Q: What does r2SCAN+rVV10 give for tetragonal GeO₂(100) with a cubic RuAl(110) overlayer?
A: The closest atomic contact across the interface is 1.76 Å and the interface dipole Δ is -0.909 eV.

Q: What does r2SCAN+rVV10 give for cubic Si(111) with a trigonal Ni₂In₃(0001) overlayer?
A: The closest atomic contact across the interface is 2.34 Å and the interface dipole Δ is -0.725 eV.

Q: What does r2SCAN+rVV10 give for cubic ZnS(110) with a fcc Pt(110) overlayer?
A: The closest atomic contact across the interface is 2.28 Å and the interface dipole Δ is 0.902 eV.

Q: What does r2SCAN+rVV10 give for Fm-3m HfC(100) on P21 Te2O5(001)?
A: The closest atomic contact across the interface is 2.03 Å and the interface dipole Δ is -2.06 eV.

Q: What does r2SCAN+rVV10 give for cubic SrF₂(111) with a cubic C(110) overlayer?
A: The closest atomic contact across the interface is 1.45 Å.

Q: What does r2SCAN+rVV10 give for Fm-3m TiN(100) on P4/nmm BaHfN2(001)?
A: The closest atomic contact across the interface is 2.05 Å and the interface dipole Δ is 2.74 eV.

Q: What does r2SCAN+rVV10 give for trigonal CaSb₂O₆(10-12) with a tetragonal ZrS(001) overlayer?
A: The closest atomic contact across the interface is 1.83 Å and the interface dipole Δ is -0.700 eV.

Q: What does r2SCAN+rVV10 give for monoclinic ZrSe₃(001) with a cubic TiIr₃(110) overlayer?
A: The closest atomic contact across the interface is 2.46 Å and the interface dipole Δ is 0.0127 eV.

Q: What does r2SCAN+rVV10 give for tetragonal ZnGeAs₂(100) with a cubic LuMg(100) overlayer?
A: The closest atomic contact across the interface is 2.62 Å and the interface dipole Δ is -1.27 eV.

Q: What does r2SCAN+rVV10 give for cubic ZnS(111)A with a hexagonal Cr₂AlC(0001) overlayer?
A: The closest atomic contact across the interface is 2.35 Å and the interface dipole Δ is 1.35 eV.

Task: estimate the r2SCAN+rVV10 result for rhombohedral MgPSe₃(0001) with a fcc Au(111) overlayer.
Answer: closest atomic contact across the interface 2.99 Å and interface dipole Δ 0.862 eV

Task: estimate the r2SCAN+rVV10 result for hexagonal ZnS(0001)A [4H polytype] with a fcc Ag(111) overlayer.
Answer: closest atomic contact across the interface 2.45 Å and interface dipole Δ -0.488 eV

Task: estimate the r2SCAN+rVV10 result for Fm-3m Ni(111) on R-3 ZnGeO3(0001).
Answer: closest atomic contact across the interface 2.51 Å and interface dipole Δ 0.222 eV

Task: estimate the r2SCAN+rVV10 result for Pnma PbBr2(100) on Fd-3m Si(111), fit 2.
Answer: closest atomic contact across the interface 2.28 Å

Task: estimate the r2SCAN+rVV10 result for orthorhombic Ba₂ZnAs₂(010) with a cubic AuZn(110) overlayer.
Answer: closest atomic contact across the interface 2.43 Å and interface dipole Δ 2.51 eV

Task: estimate the r2SCAN+rVV10 result for tetragonal LaCuOSe(100) with an orthorhombic PtGe₂(110) overlayer, fit 4.
Answer: closest atomic contact across the interface 1.93 Å and interface dipole Δ 0.909 eV

Q: What does r2SCAN+rVV10 give for tetragonal TmOI(001) with a rhombohedral PdCoO₂(01-12) overlayer?
A: The closest atomic contact across the interface is 3.21 Å and the interface dipole Δ is 0.507 eV.

Task: estimate the r2SCAN+rVV10 result for I4/mmm Pa(101) on Pnma SrCaSi(101), fit 3.
Answer: closest atomic contact across the interface 3.04 Å and interface dipole Δ 1.27 eV

Task: estimate the r2SCAN+rVV10 result for rock-salt NiO(100) with a cubic ErSb(100) overlayer.
Answer: closest atomic contact across the interface 2.32 Å and interface dipole Δ 0.601 eV

Task: estimate the r2SCAN+rVV10 result for Fm-3m TiN(100) on F-43m ScPdSb(100).
Answer: closest atomic contact across the interface 2.11 Å and interface dipole Δ -1.07 eV

Q: What does r2SCAN+rVV10 give for rhombohedral RbLuO₂(10-11) with an orthorhombic ScGe(111) overlayer?
A: The closest atomic contact across the interface is 1.94 Å and the interface dipole Δ is 4.29 eV.

Q: What does r2SCAN+rVV10 give for Im-3m Ta(110) on I4/m CsAgO(101)?
A: The closest atomic contact across the interface is 2.04 Å and the interface dipole Δ is 3.75 eV.

Q: What does r2SCAN+rVV10 give for Pnma NiGe(101) on Ibam Ba2ZnBi2(110)?
A: The closest atomic contact across the interface is 2.82 Å and the interface dipole Δ is 2.48 eV.

Task: estimate the r2SCAN+rVV10 result for β-Ba₂TiO₄(10-1) with a cubic CoSi₂(110) overlayer.
Answer: closest atomic contact across the interface 1.70 Å and interface dipole Δ 2.64 eV

Task: estimate the r2SCAN+rVV10 result for rhombohedral GeTe(11-20) with a tetragonal HfSiS(001) overlayer.
Answer: closest atomic contact across the interface 3.12 Å and interface dipole Δ 0.117 eV

Q: What does r2SCAN+rVV10 give for Fm-3m Au(111) on I4/mmm Tb2O2Te(103)?
A: The closest atomic contact across the interface is 2.38 Å and the interface dipole Δ is 1.47 eV.

Task: estimate the r2SCAN+rVV10 result for InSe(0001) [P6₃/mmc] with an orthorhombic ScGe(001) overlayer.
Answer: closest atomic contact across the interface 2.80 Å and interface dipole Δ -0.555 eV

Task: estimate the r2SCAN+rVV10 result for Fm-3m ZrN(100) on Pm-3m LaAlO3(110).
Answer: closest atomic contact across the interface 2.11 Å and interface dipole Δ -0.602 eV

Q: What does r2SCAN+rVV10 give for Pm-3m RuAl(100) on Fm-3m K2PtCl6(100)?
A: The closest atomic contact across the interface is 2.32 Å and the interface dipole Δ is 0.542 eV.

Task: estimate the r2SCAN+rVV10 result for monoclinic ZnV₂O₆(001) with a fcc Pt(110) overlayer.
Answer: closest atomic contact across the interface 2.02 Å and interface dipole Δ 0.302 eV

Task: estimate the r2SCAN+rVV10 result for 4H SiC(11-20) with a hexagonal Zr(10-10) overlayer.
Answer: closest atomic contact across the interface 2.16 Å and interface dipole Δ -0.847 eV

Task: estimate the r2SCAN+rVV10 result for cubic ErNiSb(110) with a cubic TiN(100) overlayer.
Answer: closest atomic contact across the interface 1.87 Å and interface dipole Δ -0.971 eV